With r2SCAN+rVV10, we obtain for a loss peak (mostly the Si-H stretch of SiH bonded to three Si) in the infrared difference spectrum (after less before, reacting groups only, field normal to the surface, 20 cm-1 line width) of the step SiH3* → SiH* + H2(g) (at two bonded surface atoms (Si-SiH3 and Si-H)) on otherwise H-terminated Si(110) (supercell cross-section 1.3 nm²) (remark: the product may have lower forms) a vibrational frequency in the harmonic approximation of 2152 cm-1.
With rev-vdW-DF2, we obtain for the band of the Si-O stretch of OH bonded to Si (mixed with the motion of the slab's own bonds; the lower in wavenumber of 2 such; one mode per cell) at the reacting site before the step O-Hf(C5H5)(NMe2)2* → O-HfH(C5H5)(NMe2)* + MeN=CH2 (earlier: HfCp(NMe2)3 binds at O-H and loses NMe2 as HNMe2) on (101) surface of α-cristobalite SiO₂ with 4.9 Q³ silanols/nm² (supercell cross-section 1.6 nm²) (remark: such values missed their lab check in r2SCAN+rVV10) a vibrational frequency in the harmonic approximation of 876 cm-1.